Relaxed structures from a DFT study of these cases:
- bis(ethylcyclopentadienyl)ruthenium adsorbed on a full inhibitor layer of aniline (bound by aniline + OH* → C6H6N* + H2O; 3.8 per nm²) on a disordered RuO2 layer on Ru(0001), with 3.8 OH per nm² (a model of ruthenium's native oxide)
- the reaction Ru(EtCp)2 → C14H17Ru* + H* (by C-H scission, on the surface's metal atoms; Ru(EtCp)2 = bis(ethylcyclopentadienyl)ruthenium) at a full inhibitor layer of aniline (bound by aniline + OH* → C6H6N* + H2O; 3.8 per nm²) on a disordered RuO2 layer on Ru(0001), with 3.8 OH per nm² (a model of ruthenium's native oxide)
- the reaction [C6H5N]H* + Ru(EtCp)2 → [C6H5N]Ru(EtCp)* + EtCpH (Ru(EtCp)2 = bis(ethylcyclopentadienyl)ruthenium) at a full inhibitor layer of aniline (bound by aniline + OH* → C6H6N* + H2O; 3.8 per nm²) on a disordered RuO2 layer on Ru(0001), with 3.8 OH per nm² (a model of ruthenium's native oxide)
- bis(ethylcyclopentadienyl)ruthenium adsorbed on a full inhibitor layer of aniline (bound by aniline + OH* → C6H6N* + H2O; 3.8 per nm²), less one molecule per cell, on a disordered RuO2 layer on Ru(0001), with 3.8 OH per nm² (a model of ruthenium's native oxide)
- the reaction Ru(EtCp)2 → C14H17Ru* + H* (by C-H scission, on the surface's metal atoms; Ru(EtCp)2 = bis(ethylcyclopentadienyl)ruthenium) at a full inhibitor layer of aniline (bound by aniline + OH* → C6H6N* + H2O; 3.8 per nm²), less one molecule per cell, on a disordered RuO2 layer on Ru(0001), with 3.8 OH per nm² (a model of ruthenium's native oxide)
- the reaction O-H* + Ru(EtCp)2 → O-Ru(EtCp)* + EtCpH (Ru(EtCp)2 = bis(ethylcyclopentadienyl)ruthenium) at a full inhibitor layer of aniline (bound by aniline + OH* → C6H6N* + H2O; 3.8 per nm²), less one molecule per cell, on a disordered RuO2 layer on Ru(0001), with 3.8 OH per nm² (a model of ruthenium's native oxide)
- the reaction [C6H5N]H* + Ru(EtCp)2 → [C6H5N]Ru(EtCp)* + EtCpH (Ru(EtCp)2 = bis(ethylcyclopentadienyl)ruthenium) at a full inhibitor layer of aniline (bound by aniline + OH* → C6H6N* + H2O; 3.8 per nm²), less one molecule per cell, on a disordered RuO2 layer on Ru(0001), with 3.8 OH per nm² (a model of ruthenium's native oxide)

They can include metastable forms and reference structures, such as a clean host or a free molecule. Learned potentials proposed many of the starting structures, and made any amorphous part.

A slab (C50H54N6O29Ru92, net moment 1.5 μB), relaxed in r2SCAN+rVV10 with the first 25 atoms held:
231
Lattice="13.485 0 0 -6.7425 11.6784 0 0 0 32.5" pbc="T T F"
Ru 1.348 0.779 6
Ru 4.045 0.779 6
Ru 6.742 0.779 6
Ru 9.439 0.779 6
Ru 12.136 0.779 6
Ru 0 3.114 6
Ru 2.697 3.114 6
Ru 5.394 3.114 6
Ru 8.091 3.114 6
Ru 10.788 3.114 6
Ru -1.349 5.45 6
Ru 1.348 5.45 6
Ru 4.045 5.45 6
Ru 6.742 5.45 6
Ru 9.439 5.45 6
Ru -2.697 7.786 6
Ru 0 7.786 6
Ru 2.697 7.786 6
Ru 5.394 7.786 6
Ru 8.091 7.786 6
Ru -4.046 10.121 6
Ru -1.349 10.121 6
Ru 1.348 10.121 6
Ru 4.045 10.121 6
Ru 6.742 10.121 6
Ru 5.383 1.554 8.032
Ru -1.352 3.904 8.04
Ru 1.338 3.901 8.022
Ru 4.03 3.897 8.044
Ru 6.747 3.875 8.033
Ru 9.427 3.88 8.013
Ru -2.676 6.225 8.029
Ru -0.027 6.246 8.04
Ru 2.722 6.239 8.043
Ru 8.087 6.247 8.046
Ru -4.045 8.553 8.048
Ru -1.349 8.571 8.045
Ru 1.355 8.57 8.034
Ru 6.744 8.556 8.032
Ru -5.381 10.919 8.042
Ru -2.704 10.898 8.037
Ru 0.002 1.545 8.074
Ru 8.102 1.545 8.077
Ru 10.796 1.534 8.061
Ru 2.676 1.566 8.076
Ru 5.405 6.226 8.06
Ru 4.081 8.588 8.083
Ru -0.006 10.89 8.057
Ru 2.71 10.873 8.08
Ru 5.394 10.916 8.063
Ru 9.453 5.439 10.039
Ru 1.331 5.522 10.025
Ru 6.681 0.758 10.117
Ru 4.028 0.88 10.144
Ru 5.465 3.067 10.085
Ru 10.708 3.059 10.056
Ru -0.056 3.196 10.075
Ru 2.558 3.165 10.147
Ru 6.785 5.375 10.086
Ru 4.094 5.471 10.13
Ru -2.695 7.733 10.088
Ru -0.019 7.803 10.112
Ru 2.772 7.791 10.104
Ru 1.246 10.041 10.132
Ru -3.991 10.081 10.108
Ru 6.816 10.236 10.059
Ru 1.322 0.835 10.195
Ru 9.461 0.828 10.179
Ru 12.183 0.848 10.225
Ru 8.095 3.018 10.191
Ru -1.315 5.45 10.219
Ru 5.429 7.706 10.178
Ru 8.166 7.784 10.153
Ru -1.311 10.139 10.159
Ru 4.233 10.071 10.286
O 2.578 10.748 11.4
O 9.479 2.389 11.611
O -0.715 4.222 11.798
O -2.804 9.87 11.835
O 6.511 0.783 12.045
O 4.017 1.42 12.032
O 9.556 5.105 11.951
O 1.133 6 11.995
O 2.209 3.431 12.117
O 6.923 4.881 12.101
O 5.642 7.482 12.149
O 2.928 7.951 12.088
O 1.318 1.049 12.241
O 12.012 1.229 12.162
Ru 4.161 3.364 12.25
O 4.062 5.373 12.232
O 8.425 7.647 12.195
O 5.081 10.019 12.23
Ru 6.849 8.985 12.254
Ru 6.656 2.786 12.44
Ru 6.496 11.463 12.379
Ru -3.894 11.578 12.367
Ru -0.307 7.411 12.632
Ru -2.993 8.004 12.635
Ru 1.6 9.338 12.63
Ru -0.893 10.54 12.744
Ru -2.153 5.449 12.793
O -5.41 10.356 12.918
Ru 0.845 4.455 13.163
Ru 8.241 5.823 13.249
Ru 5.711 5.924 13.336
Ru 2.596 6.384 13.253
O -1.39 8.723 13.5
Ru 9.13 2.988 13.574
O 5.383 3.807 13.711
O 10.948 3.79 13.734
O 0.703 10.595 13.708
H 7.674 0.904 13.817
O -0.522 5.802 13.831
O 1.206 7.817 13.823
O -3.426 6.527 13.854
H 4.34 7.966 13.877
N -2.511 11.454 13.932
O 0.109 2.97 14.037
H 4.563 0.726 14.099
N 7.455 1.867 14.1
O 10.1 1.509 14.172
H 4.89 11.28 14.235
Ru 11.955 2.107 14.336
H 3.092 4.037 14.303
N 4.271 7.056 14.342
H -3.994 9.25 14.309
N 12.492 0.113 14.449
O 8.375 4.341 14.539
N 2.367 4.724 14.531
O 7.023 6.695 14.486
H 5.836 9.192 14.752
C -2.753 10.795 15.144
C -3.396 9.558 15.165
C 7.126 1.844 15.469
H 2.693 8.841 15.485
C 6.401 9.728 15.507
C 6.443 11.129 15.454
H 6.278 3.809 15.592
C 4.138 7.267 15.737
H 1.162 11.534 15.672
C 2.231 4.731 15.925
H -0.789 4.803 15.943
H 0.95 6.45 15.977
C 6.529 2.918 16.141
C 7.475 0.698 16.2
H 0.711 1.2 16.22
N 11.742 2.368 16.185
H 3.523 3.027 16.166
H -3.784 7.78 16.236
C 3.276 8.268 16.2
H 5.518 5.73 16.3
C -3.328 8.758 16.283
C -2.261 11.316 16.344
C 0.472 0.152 16.407
H 4.891 0.639 16.359
C 11.065 3.552 16.544
C -1.739 4.768 16.456
H 7.003 7.952 16.509
C 7.044 9.033 16.512
C 1.479 5.713 16.572
H 3.247 11.521 16.644
C 2.929 3.779 16.679
C 4.839 6.494 16.66
H 9.171 2.649 16.976
H -1.68 6.817 17.016
C 9.767 3.545 17.056
C -2.251 5.898 17.061
C -2.703 9.217 17.438
C -5.618 11.097 17.416
C 6.28 2.831 17.503
H -0.054 3.595 17.535
C 7.734 9.724 17.504
C -2.23 10.522 17.481
C 7.244 0.636 17.564
C 9.238 4.692 17.627
C 3.116 8.475 17.559
H 5.239 9.994 17.563
C 3.73 11.615 17.604
C 9.991 5.856 17.689
Ru 12.223 1.206 17.853
H 2.417 9.228 17.904
H 5.804 3.669 18
H 8.227 4.673 18.017
C 1.471 5.759 17.956
C 4.709 6.744 18.019
C 2.914 3.842 18.063
C 4.777 10.802 18.096
H 0.781 11.419 18.108
H -4.981 11.602 18.126
C 6.641 1.699 18.227
H 9.584 6.734 18.176
H -2.64 8.587 18.318
H -5.266 9.186 18.306
H -1.81 10.923 18.396
H 1.364 1.703 18.468
C -0.307 3.106 18.46
H 0.911 6.544 18.452
C 3.848 7.732 18.478
C 10.215 0.936 18.603
H 9.439 1.679 18.601
H 3.471 3.111 18.638
C 2.194 4.839 18.707
H 5.275 6.149 18.727
C 0.499 2.088 18.986
H 6.449 1.646 19.293
C 5.17 11.268 19.378
H -0.537 4.956 19.518
H 3.733 7.91 19.541
C -0.865 3.913 19.607
H -1.96 3.962 19.63
C 11.083 0.701 19.711
H 2.182 4.889 19.79
H 5.948 10.845 19.995
C 0.465 2.188 20.444
C -0.284 3.243 20.823
H 10.658 2.358 20.981
C 10.872 1.291 21.063
H 0.981 1.515 21.12
H 8.777 0.711 21.162
C 9.692 0.586 21.743
H 11.768 1.184 21.673
H -0.215 5.835 21.79
H 3.14 11.194 21.838
C -0.535 3.723 22.213
H -1.614 3.825 22.381
H 1.215 4.995 22.391
C 0.131 5.074 22.491
H 9.523 0.993 22.741
H -0.174 2.98 22.93
H -0.093 5.421 23.501

A slab (C43H44N6O29Ru92, net moment 2.7 μB), relaxed in r2SCAN+rVV10 with the first 25 atoms held:
214
Lattice="13.485 0 0 -6.7425 11.6784 0 0 0 32.5" pbc="T T F"
Ru 1.348 0.779 6
Ru 4.045 0.779 6
Ru 6.742 0.779 6
Ru 9.439 0.779 6
Ru 12.136 0.779 6
Ru 0 3.114 6
Ru 2.697 3.114 6
Ru 5.394 3.114 6
Ru 8.091 3.114 6
Ru 10.788 3.114 6
Ru -1.349 5.45 6
Ru 1.348 5.45 6
Ru 4.045 5.45 6
Ru 6.742 5.45 6
Ru 9.439 5.45 6
Ru -2.697 7.786 6
Ru 0 7.786 6
Ru 2.697 7.786 6
Ru 5.394 7.786 6
Ru 8.091 7.786 6
Ru -4.046 10.121 6
Ru -1.349 10.121 6
Ru 1.348 10.121 6
Ru 4.045 10.121 6
Ru 6.742 10.121 6
Ru 5.38 1.555 8.037
Ru -1.351 3.904 8.04
Ru 1.338 3.9 8.024
Ru 4.03 3.898 8.044
Ru 6.746 3.875 8.033
Ru 9.427 3.88 8.013
Ru -2.676 6.226 8.029
Ru -0.026 6.247 8.041
Ru 2.722 6.239 8.043
Ru 8.087 6.248 8.048
Ru -1.352 8.568 8.044
Ru 1.354 8.57 8.032
Ru 6.745 8.557 8.029
Ru -5.38 10.918 8.042
Ru -2.704 10.905 8.036
Ru 0.004 1.546 8.075
Ru 8.101 1.546 8.076
Ru 10.797 1.533 8.059
Ru 2.675 1.565 8.077
Ru 5.406 6.225 8.059
Ru -4.043 8.553 8.054
Ru 4.081 8.589 8.082
Ru -0.003 10.894 8.054
Ru 2.713 10.874 8.077
Ru 5.396 10.913 8.067
Ru 9.452 5.437 10.039
Ru 1.332 5.522 10.027
Ru 6.68 0.759 10.116
Ru 4.028 0.877 10.147
Ru 5.46 3.07 10.089
Ru 10.707 3.058 10.052
Ru -0.055 3.191 10.076
Ru 2.558 3.165 10.148
Ru 6.783 5.373 10.086
Ru 4.093 5.471 10.129
Ru -2.698 7.729 10.098
Ru -0.021 7.807 10.107
Ru 2.77 7.793 10.1
Ru 1.251 10.043 10.126
Ru -3.97 10.075 10.115
Ru -1.303 10.149 10.135
Ru 6.82 10.221 10.061
Ru 1.324 0.829 10.195
Ru 9.461 0.829 10.176
Ru 12.181 0.845 10.211
Ru 8.094 3.021 10.189
Ru -1.311 5.453 10.217
Ru 5.43 7.706 10.174
Ru 8.161 7.785 10.156
Ru 4.234 10.071 10.287
O 2.576 10.755 11.399
O 9.478 2.39 11.606
O -0.723 4.235 11.797
O 9.546 5.102 11.949
O -2.887 9.849 11.876
O 6.488 0.769 12.039
O 4.004 1.406 12.049
O 1.133 6.013 11.995
O 12.002 1.221 12.146
O 2.206 3.426 12.118
O 6.913 4.869 12.101
O 5.639 7.47 12.142
O 2.927 7.969 12.078
O 1.311 1.024 12.243
O 4.061 5.366 12.231
O 8.413 7.636 12.2
O 5.072 10.005 12.235
Ru 4.155 3.353 12.261
Ru 6.838 8.977 12.26
Ru 6.642 2.763 12.442
Ru 6.483 11.445 12.391
Ru -3.9 11.57 12.415
Ru -0.322 7.417 12.636
Ru 1.584 9.347 12.623
Ru -3.02 7.987 12.652
Ru -0.931 10.511 12.733
Ru -2.159 5.45 12.794
O -5.438 10.342 12.961
Ru 0.845 4.467 13.16
Ru 2.602 6.405 13.244
Ru 8.228 5.811 13.253
Ru 5.71 5.923 13.337
O -1.414 8.709 13.515
Ru 9.1 2.991 13.559
O 5.379 3.798 13.716
O 10.921 3.794 13.727
O 0.669 10.596 13.692
H 7.694 0.874 13.782
O -0.53 5.803 13.832
O 1.203 7.824 13.813
H 4.375 7.978 13.838
O -3.444 6.506 13.866
O 0.097 2.976 13.984
N -2.519 11.4 13.97
O 10.085 1.519 14.148
N 7.464 1.828 14.086
H 4.579 0.66 14.16
Ru 11.933 2.099 14.206
H 3.097 4.068 14.304
N 4.286 7.08 14.324
N 12.493 0.102 14.432
H -4.088 9.241 14.38
H 4.901 11.217 14.352
O 8.324 4.324 14.54
N 2.374 4.758 14.526
O 7.02 6.708 14.481
C -3.427 9.496 15.205
C -2.708 10.692 15.169
H 2.754 8.927 15.398
C 7.202 1.777 15.47
H 5.787 9.332 15.499
C 6.51 11.362 15.525
H 0.873 1.545 15.644
H 6.124 3.622 15.614
H 1.512 11.589 15.647
C 4.17 7.338 15.712
C 2.228 4.767 15.922
H 1.064 6.567 15.985
C 6.446 10.036 15.993
C 0.681 0.587 16.119
N 11.826 2.377 16.095
C 3.33 8.375 16.134
C 7.725 0.686 16.186
C 6.512 2.779 16.162
H 3.395 2.973 16.153
H 5.174 0.413 16.332
H 5.534 5.806 16.333
H -3.868 7.719 16.285
C -3.352 8.67 16.311
C -2.069 11.132 16.333
H -0.476 4.654 16.44
C 11.196 3.547 16.568
C 1.533 5.786 16.574
H 9.228 2.714 16.706
C 2.834 3.749 16.668
C 4.867 6.594 16.662
C -1.503 4.677 16.771
C 9.848 3.573 16.92
C 7.248 9.621 17.042
C 1.438 0.157 17.222
C -2.027 5.78 17.421
H 7.202 8.585 17.358
C -2.627 9.064 17.429
Ru 12.354 1.12 17.485
C 6.336 2.676 17.535
C 3.187 8.651 17.482
C -2.025 10.317 17.452
C 7.559 0.61 17.559
C 9.325 4.685 17.563
H -1.396 6.646 17.58
H 2.13 0.854 17.677
C -5.392 10.524 17.679
H 8.276 4.693 17.836
C 10.133 5.776 17.849
H 2.483 9.417 17.787
C 1.46 5.783 17.958
C 4.736 6.898 18.012
H 5.787 3.456 18.052
C 2.75 3.756 18.051
H 1.224 11.441 18.099
C 6.861 1.601 18.245
H -2.569 8.425 18.302
H -1.5 10.66 18.336
H -3.767 6.628 18.374
C 3.901 7.927 18.431
H 0.935 6.585 18.463
H -4.786 10.206 18.516
H 3.756 10.83 18.515
H 9.733 1.735 18.552
H 3.239 2.972 18.62
C 2.062 4.775 18.703
H 5.288 6.317 18.743
C 4.352 11.662 18.85
C 10.69 1.356 18.867
H 6.729 1.535 19.319
C 11.797 2.129 19.299
H -1.653 3.207 19.373
H 6.256 10.673 19.45
C 5.674 11.575 19.357
H 3.789 8.145 19.488
C -0.602 1.224 19.597
H 1.076 2.508 19.688
H 2.01 4.794 19.786
H 1.434 0.821 20.041
C 0.703 1.618 20.199
C 0.556 1.904 21.696
H -0.15 2.718 21.868
H 1.516 2.19 22.129
H 0.19 1.025 22.229

A slab (C50H54N6O29Ru92, net moment 4.5 μB), relaxed in r2SCAN+rVV10 with the first 25 atoms held:
231
Lattice="13.485 0 0 -6.7425 11.6784 0 0 0 32.5" pbc="T T F"
Ru 1.348 0.779 6
Ru 4.045 0.779 6
Ru 6.742 0.779 6
Ru 9.439 0.779 6
Ru 12.136 0.779 6
Ru 0 3.114 6
Ru 2.697 3.114 6
Ru 5.394 3.114 6
Ru 8.091 3.114 6
Ru 10.788 3.114 6
Ru -1.349 5.45 6
Ru 1.348 5.45 6
Ru 4.045 5.45 6
Ru 6.742 5.45 6
Ru 9.439 5.45 6
Ru -2.697 7.786 6
Ru 0 7.786 6
Ru 2.697 7.786 6
Ru 5.394 7.786 6
Ru 8.091 7.786 6
Ru -4.046 10.121 6
Ru -1.349 10.121 6
Ru 1.348 10.121 6
Ru 4.045 10.121 6
Ru 6.742 10.121 6
Ru 5.381 1.556 8.04
Ru -1.351 3.904 8.038
Ru 1.339 3.9 8.023
Ru 4.031 3.899 8.044
Ru 6.744 3.876 8.033
Ru 9.426 3.881 8.013
Ru -2.678 6.227 8.029
Ru -0.025 6.246 8.04
Ru 2.723 6.239 8.045
Ru -1.354 8.567 8.046
Ru 1.353 8.569 8.034
Ru 6.744 8.556 8.028
Ru -5.378 10.917 8.041
Ru -2.705 10.905 8.036
Ru 0.004 1.545 8.073
Ru 8.101 1.546 8.076
Ru 10.798 1.533 8.057
Ru 2.678 1.565 8.076
Ru 5.406 6.225 8.062
Ru 8.087 6.247 8.051
Ru -4.043 8.552 8.057
Ru 4.081 8.589 8.085
Ru -0.003 10.895 8.053
Ru 2.712 10.872 8.075
Ru 5.394 10.913 8.066
Ru 10.708 3.057 10.049
Ru 9.451 5.435 10.043
Ru 1.333 5.522 10.026
Ru 6.681 0.757 10.117
Ru 4.03 0.876 10.15
Ru 5.461 3.071 10.094
Ru -0.054 3.19 10.073
Ru 2.562 3.165 10.149
Ru 6.783 5.37 10.091
Ru 4.093 5.469 10.133
Ru -2.699 7.728 10.103
Ru -0.024 7.806 10.108
Ru 2.77 7.793 10.103
Ru 1.251 10.042 10.126
Ru -3.967 10.076 10.117
Ru -1.302 10.151 10.129
Ru 6.819 10.208 10.055
Ru 1.327 0.824 10.185
Ru 9.463 0.826 10.173
Ru 12.184 0.846 10.209
Ru 8.091 3.023 10.186
Ru -1.311 5.45 10.204
Ru 5.428 7.708 10.181
Ru 8.157 7.787 10.16
Ru 4.231 10.074 10.287
O 2.573 10.756 11.401
O 9.474 2.387 11.586
O -0.704 4.252 11.789
O -2.91 9.85 11.888
O 6.497 0.761 12.04
O 9.541 5.097 11.957
O 1.131 6.033 11.995
O 12.009 1.232 12.139
O 4.01 1.401 12.055
O 2.208 3.421 12.118
O 6.913 4.862 12.113
O 2.924 7.971 12.085
O 1.31 1.015 12.229
O 4.06 5.366 12.244
O 5.635 7.468 12.151
O 8.396 7.622 12.208
O 5.068 10.009 12.24
Ru 4.149 3.353 12.271
Ru 6.829 8.978 12.252
Ru 6.641 2.756 12.449
Ru 6.474 11.452 12.393
Ru -3.9 11.574 12.427
Ru -0.327 7.436 12.639
Ru 1.584 9.354 12.627
Ru -3.042 7.991 12.661
Ru -0.942 10.493 12.728
Ru -2.159 5.459 12.78
O -5.448 10.342 12.945
Ru 0.846 4.484 13.151
Ru 2.595 6.41 13.25
Ru 8.229 5.798 13.271
Ru 5.71 5.918 13.344
Ru 9.104 2.941 13.548
O -1.436 8.705 13.533
O 10.955 3.749 13.662
O 5.38 3.782 13.724
O 0.655 10.591 13.701
H 7.678 0.852 13.794
O -0.534 5.818 13.824
O 1.199 7.83 13.819
H 4.373 7.981 13.827
O -3.439 6.5 13.87
O 10.075 1.432 14.037
O 0.113 2.971 13.98
N -2.518 11.379 13.978
N 7.465 1.81 14.101
H 4.6 0.626 14.187
Ru 11.917 2.114 14.238
N 4.282 7.09 14.327
N 12.573 0.13 14.426
H 3.083 4.08 14.368
H -4.267 9.362 14.363
H 4.983 11.239 14.428
O 7.026 6.683 14.505
O 8.403 4.304 14.552
N 2.346 4.767 14.554
C -3.583 9.54 15.187
C -2.73 10.645 15.158
H 1.131 1.524 15.374
H 2.814 9.012 15.377
C 7.22 1.768 15.485
C 6.646 11.446 15.505
H 6.167 3.627 15.628
H -0.949 4.772 15.748
C 4.166 7.371 15.706
H 1.512 11.572 15.664
H 5.649 9.567 15.834
C 0.936 0.611 15.928
C 2.16 4.832 15.941
H 0.829 6.516 15.874
N 11.685 2.29 16.017
C 3.361 8.441 16.121
C 7.724 0.668 16.203
C 6.528 2.77 16.174
C 6.41 10.25 16.192
H 5.346 0.184 16.304
H 3.475 3.168 16.313
C -1.845 4.68 16.345
H 5.485 5.809 16.343
H -4.304 7.88 16.285
C -3.638 8.733 16.308
C -2.015 10.978 16.309
C 1.353 5.817 16.518
C 11.094 3.403 16.557
H -2.041 6.771 16.648
C 4.839 6.616 16.667
C 2.844 3.929 16.766
C -2.469 5.8 16.855
C 1.658 0.291 17.065
C 9.911 3.284 17.311
C 7.14 9.943 17.329
H 2.459 0.952 17.381
H 9.446 2.312 17.403
C -2.858 9.019 17.423
C -2.064 10.159 17.426
C 6.301 2.643 17.538
C 3.236 8.744 17.466
C 7.503 0.564 17.567
C 9.831 5.678 17.579
H 10.659 0.307 17.743
C 9.283 4.419 17.796
H 6.954 9 17.834
H 2.593 9.564 17.767
C -5.368 10.816 17.79
C 1.274 5.916 17.898
H 5.744 3.421 18.049
H 9.319 6.555 17.957
C 4.706 6.927 18.013
C 2.764 4.045 18.145
H 1.129 11.372 18.1
C 6.781 1.544 18.244
H 0.146 3.117 18.277
H 8.337 4.321 18.318
H 0.667 6.703 18.333
H -2.89 8.376 18.296
H -1.474 10.42 18.299
C 3.906 7.988 18.422
H 12.141 1.606 18.502
C 1.989 5.048 18.72
H 5.229 6.326 18.75
H -4.785 10.566 18.669
C 10.716 0.213 18.82
H 3.317 3.353 18.773
H -1.807 4.78 19.04
H 5.484 10.269 19.071
H 6.584 1.446 19.307
C 0.073 2.821 19.313
H 1.471 1.079 19.431
H 9.263 1.756 19.545
H 3.791 8.211 19.477
C 4.803 10.967 19.529
C 9.977 0.982 19.777
H 1.945 5.155 19.799
C 0.791 1.747 19.931
Ru 12.125 1.336 20.076
C -1.556 4.695 20.097
C -0.746 3.465 20.301
H -0.907 5.553 20.319
H 9.998 3.945 20.689
H 10.133 5.699 20.741
C 10.666 4.77 20.943
C 4.57 11.168 20.917
C 10.342 0.536 21.081
C 0.409 1.708 21.297
C -0.541 2.754 21.524
H 5.057 10.634 21.721
H 7.726 0.33 21.866
H 0.763 0.997 22.029
H -2.604 4.729 22.014
H 9.503 2.064 22.293
C 9.732 0.998 22.364
H -1.03 2.973 22.461
C 8.455 0.211 22.67
H 1.928 10.824 22.768
H 10.45 0.876 23.18
H 7.999 0.555 23.599

A slab (C44H49N5O30Ru92, net moment 2.4 μB), relaxed in r2SCAN+rVV10 with the first 25 atoms held:
220
Lattice="13.485 0 0 -6.7425 11.6784 0 0 0 30" pbc="T T F"
Ru 1.348 0.779 6
Ru 4.045 0.779 6
Ru 6.742 0.779 6
Ru 9.439 0.779 6
Ru 12.136 0.779 6
Ru 0 3.114 6
Ru 2.697 3.114 6
Ru 5.394 3.114 6
Ru 8.091 3.114 6
Ru 10.788 3.114 6
Ru -1.349 5.45 6
Ru 1.348 5.45 6
Ru 4.045 5.45 6
Ru 6.742 5.45 6
Ru 9.439 5.45 6
Ru -2.697 7.786 6
Ru 0 7.786 6
Ru 2.697 7.786 6
Ru 5.394 7.786 6
Ru 8.091 7.786 6
Ru -4.046 10.121 6
Ru -1.349 10.121 6
Ru 1.348 10.121 6
Ru 4.045 10.121 6
Ru 6.742 10.121 6
Ru 5.378 1.553 8.041
Ru -1.351 3.901 8.04
Ru 1.341 3.898 8.024
Ru 4.029 3.904 8.04
Ru 6.742 3.874 8.033
Ru 9.429 3.878 8.009
Ru -2.677 6.229 8.024
Ru -0.022 6.247 8.037
Ru 2.723 6.244 8.047
Ru 8.085 6.249 8.043
Ru -1.354 8.567 8.045
Ru 1.356 8.569 8.038
Ru 6.743 8.556 8.029
Ru -5.378 10.917 8.041
Ru -2.707 10.905 8.037
Ru 0.005 1.542 8.074
Ru 8.102 1.546 8.076
Ru 10.798 1.533 8.059
Ru 2.679 1.563 8.079
Ru 5.403 6.229 8.059
Ru -4.044 8.551 8.055
Ru 4.08 8.588 8.09
Ru -0.001 10.892 8.054
Ru 2.711 10.872 8.078
Ru 5.392 10.915 8.069
Ru 9.45 5.437 10.026
Ru 1.338 5.521 10.025
Ru 6.681 0.752 10.113
Ru 5.429 3.071 10.091
Ru 10.705 3.054 10.054
Ru -0.044 3.186 10.073
Ru 2.589 3.169 10.146
Ru 6.782 5.371 10.077
Ru 4.091 5.467 10.131
Ru -2.698 7.728 10.103
Ru -0.022 7.805 10.107
Ru 2.775 7.795 10.123
Ru 1.25 10.039 10.139
Ru -3.97 10.071 10.114
Ru -1.305 10.148 10.129
Ru 6.818 10.213 10.054
Ru 1.325 0.82 10.188
Ru 9.46 0.827 10.179
Ru 4.029 0.867 10.16
Ru 12.181 0.851 10.215
Ru 8.102 3.027 10.176
Ru -1.309 5.457 10.192
Ru 5.425 7.703 10.192
Ru 8.158 7.782 10.158
Ru 4.231 10.074 10.289
O 2.577 10.76 11.404
O 9.467 2.38 11.619
O -0.722 4.254 11.757
O 9.547 5.104 11.926
O -2.906 9.822 11.878
O 6.482 0.754 12.031
O 1.153 6.044 11.989
O 4.013 1.378 12.081
O 2.243 3.415 12.117
O 6.926 4.848 12.07
O 2.952 7.972 12.111
O 1.317 1.004 12.237
O 12.001 1.235 12.166
O 5.614 7.454 12.162
O 8.393 7.609 12.199
Ru 6.811 8.959 12.245
O 5.062 10.006 12.231
Ru 4.174 3.315 12.33
O 4.058 5.331 12.253
Ru 6.655 2.743 12.364
Ru 6.476 11.442 12.388
Ru -3.896 11.547 12.427
Ru -0.311 7.432 12.635
Ru -3.039 7.977 12.681
Ru 1.603 9.352 12.65
Ru -0.936 10.474 12.722
Ru -2.16 5.452 12.751
O -5.458 10.326 12.918
Ru 0.864 4.481 13.12
Ru 8.234 5.771 13.24
Ru 5.722 5.876 13.333
Ru 2.612 6.397 13.276
O -1.419 8.688 13.534
Ru 9.119 2.94 13.597
O 5.441 3.774 13.728
O 10.913 3.763 13.657
O 0.661 10.62 13.69
O -0.536 5.794 13.789
O 1.216 7.825 13.824
H 7.584 0.921 13.861
O 0.119 2.974 13.882
O -3.437 6.466 13.869
O 7.441 1.879 14.025
N -2.539 11.275 13.984
Ru 11.982 2.103 14.149
H 4.424 7.896 14.133
O 10.131 1.509 14.197
H 4.579 0.504 14.262
H -4.422 9.341 14.309
N 12.561 0.107 14.41
N 4.309 6.921 14.423
H 4.937 11.268 14.398
H 3.024 4.099 14.492
O 8.341 4.288 14.547
O 7.03 6.676 14.459
N 2.265 4.781 14.583
C -3.704 9.425 15.118
C -2.772 10.468 15.122
H 1.305 1.253 15.261
C 6.569 11.395 15.53
H 2.301 11.521 15.479
H 10.594 4.644 15.592
H 0.63 6.558 15.76
C 4.3 6.862 15.845
C 0.973 0.435 15.893
H 5.837 2.147 15.933
C 1.84 4.789 15.931
H 5.438 5.036 15.972
H 3.115 8.648 16.038
N 12.039 2.402 16.054
H 5.239 9.788 16.06
H 8.928 7.79 16.18
C -3.818 8.582 16.215
C 6.126 10.345 16.34
C -1.988 10.673 16.255
H -1.238 11.458 16.261
H 2.99 3.034 16.4
C 0.978 5.773 16.419
H -0.859 1.702 16.505
C 4.932 5.821 16.523
C 2.198 11.336 16.537
H 7.981 3.552 16.639
C 10.772 4.408 16.63
C 3.649 7.863 16.566
H 0.488 9.91 16.636
C 2.297 3.779 16.782
C 6.2 2.243 16.946
C 11.534 3.275 16.97
C 1.618 0.137 17.085
C 1.223 10.503 17.158
C 7.352 2.997 17.317
H 9.643 6.061 17.336
C -3.019 8.778 17.334
H 2.491 0.709 17.373
H 10.556 0.921 17.411
C -2.115 9.835 17.352
C 6.789 10.044 17.519
C 9.742 0.233 17.565
C 10.252 5.215 17.624
C 0.589 5.739 17.748
Ru 7.688 0.9 17.866
C 4.927 5.796 17.911
C -5.587 10.791 17.906
C 3.656 7.838 17.953
C 5.651 1.666 18.131
C 1.904 3.757 18.11
H -0.084 6.503 18.122
H 6.424 9.229 18.135
H 4.775 1.035 18.193
H -3.107 8.123 18.193
H -1.486 10.014 18.218
C -1.712 3.012 18.342
H 5.419 4.976 18.423
H 3.145 8.625 18.494
H -1.109 2.149 18.61
C 1.053 4.741 18.599
C 4.297 6.806 18.631
C 1.422 10.568 18.572
C 7.509 2.888 18.732
H 2.276 2.977 18.766
H -5.073 10.565 18.832
C 2.525 11.446 18.835
C 10.49 4.947 18.97
C 6.461 2.059 19.246
H 8.298 3.342 19.314
C 11.261 3.838 19.32
H 0.855 10.037 19.323
H 0.746 4.728 19.638
H 10.077 5.59 19.739
H 4.294 6.782 19.715
H 5.123 11.036 19.691
C 9.873 0.076 20.166
H 10.156 1.132 20.192
H -2.025 3.619 20.363
H 4.101 9.828 20.462
C 4.359 10.889 20.457
C 6.178 1.774 20.684
H 5.713 0.788 20.776
H 4.315 2.89 20.756
H 2.377 11.61 20.946
H 7.12 1.731 21.239
H 5.727 3.825 21.24
C 5.263 2.838 21.297
H 4.794 11.136 21.427
H 5.048 2.623 22.345
